First-principles data

compound	symmetry	functional	remark	calculated Eg [eV]
rhombohedral Rb8I4Br3Cl	R-3m	HSE06	-	4.86
monoclinic CsSrAsSe4	P21/m	HSE06	-	2.06
tetragonal Y2Ru5SnSi2	P4/mbm	r²SCAN	-	0.00
rhombohedral Ag12Ga6Al	R-3	r²SCAN	-	0.00
orthorhombic VF5 (vanadium(V) fluoride)	P212121	HSE06	-	4.98
monoclinic AgAuCl6	C2/m	r²SCAN+rVV10	-	0.82
orthorhombic Mg3MnN4	Pmn21	HSE06	-	1.11
K2CuZnF6	P4/mmm	HSE06	-	2.42
PbCuScS3	Cmcm	HSE06	-	2.05
monoclinic NH4Sc(NH3)F4	C2	HSE06	-	7.68
monoclinic Ba2LaCrO6	C2/m	HSE06	-	1.77
cubic CoPd7	Fm-3m	r²SCAN	-	0.00
rhombohedral K2Nd2IrO7	R-3c	HSE06	4f levels left out	2.03
tetragonal Mg2NiPt9	P4/mmm	r²SCAN	-	0.00
BaSr3Bi2O	I4mm	HSE06	-	1.25
hexagonal LaZnTl	P63/mmc	r²SCAN	-	0.00